{"compound": "H interstitial in 5:1:3 (In:Ga:Zn) amorphous In-Ga-Zn oxide", "system": "E_F at the CBM, referenced to ½H2", "method": "HISS", "remark": "a learned potential made the glass; the activation energy is too high, to judge by measurements", "standard deviation over samples of the lowest formation energy plus long-range migration barrier, charge +1 [eV]": 0.10}
{"compound": "interstitial H in amorphous In-W-Zn oxide (In:W:Zn = 3:1:2)", "system": "Fermi level at the conduction band minimum, against ½H2", "method": "HISS", "remark": "a learned potential made the glass; the activation energy is too high, to judge by measurements on In-Ga-Zn oxides", "standard deviation over samples of the lowest formation energy plus long-range migration barrier, charge +1 [eV]": 0.07}
{"compound": "interstitial H in amorphous In-Ti oxide (In:Ti = 5:1)", "system": "Fermi level at the conduction band minimum, against ½H2", "method": "HISS", "remark": "a learned potential made the glass; the activation energy is too high, to judge by measurements on In-Ga-Zn oxides", "standard deviation over samples of the lowest formation energy plus long-range migration barrier, charge +1 [eV]": 0.09}